* LaAu3Ga7 in R-3c: r²SCAN width of the photon-energy range with hyperbolic dispersion 0.00 eV, absorptive part ε_2 of the interband dielectric function averaged from 800 to 2500 nm 51
* SrPdSn₆ in Amm2: r²SCAN width of the photon-energy range with hyperbolic dispersion 0.00 eV, absorptive part ε_2 of the interband dielectric function averaged from 800 to 2500 nm 62
* PtSbSe in P3m1: r²SCAN width of the photon-energy range with hyperbolic dispersion 0.00 eV, absorptive part ε_2 of the interband dielectric function averaged from 800 to 2500 nm 23
* Y3MgCu4 in R-3m: r²SCAN width of the photon-energy range with hyperbolic dispersion 0.00 eV, absorptive part ε_2 of the interband dielectric function averaged from 800 to 2500 nm 38
* SrIr₄Ga₆ in P6̄m2: r²SCAN width of the photon-energy range with hyperbolic dispersion 0.00 eV, absorptive part ε_2 of the interband dielectric function averaged from 800 to 2500 nm 52
* Y₃Mg₉Pd₂ in Immm: r²SCAN width of the photon-energy range with hyperbolic dispersion 0.00 eV, absorptive part ε_2 of the interband dielectric function averaged from 800 to 2500 nm 42
* Ga₂Al₂Sn in P4/mbm: r²SCAN width of the photon-energy range with hyperbolic dispersion 0.00 eV, absorptive part ε_2 of the interband dielectric function averaged from 800 to 2500 nm 140
* KCu₄Se₃ in P4/mmm: r²SCAN width of the photon-energy range with hyperbolic dispersion 0.00 eV, absorptive part ε_2 of the interband dielectric function averaged from 800 to 2500 nm 3.3
* Ba₂Au₄Ga₃Si in P4̄m2: r²SCAN width of the photon-energy range with hyperbolic dispersion 0.00 eV, absorptive part ε_2 of the interband dielectric function averaged from 800 to 2500 nm 37
* Ca₂IrInC in P4/mmm: r²SCAN width of the photon-energy range with hyperbolic dispersion 0.00 eV, absorptive part ε_2 of the interband dielectric function averaged from 800 to 2500 nm 29
* SrAuGa₆ in P4/mmm: r²SCAN width of the photon-energy range with hyperbolic dispersion 0.00 eV, absorptive part ε_2 of the interband dielectric function averaged from 800 to 2500 nm 30
* NiIr₂Zn₄ in I4/mmm: r²SCAN width of the photon-energy range with hyperbolic dispersion 0.00 eV, absorptive part ε_2 of the interband dielectric function averaged from 800 to 2500 nm 35
* HfTa₂Se₆ in C2/m: r2SCAN+rVV10 width of the photon-energy range with hyperbolic dispersion 0.34 eV, absorptive part ε_2 of the interband dielectric function averaged from 800 to 2500 nm 10
* Sc₄ZnGaO in Cmcm: r²SCAN width of the photon-energy range with hyperbolic dispersion 0.00 eV, absorptive part ε_2 of the interband dielectric function averaged from 800 to 2500 nm 34
* Ba₃Ag₄In₂ in C2/m: r²SCAN width of the photon-energy range with hyperbolic dispersion 0.00 eV, absorptive part ε_2 of the interband dielectric function averaged from 800 to 2500 nm 36
* ZrAgAl in Pnma: r²SCAN width of the photon-energy range with hyperbolic dispersion 0.00 eV, absorptive part ε_2 of the interband dielectric function averaged from 800 to 2500 nm 45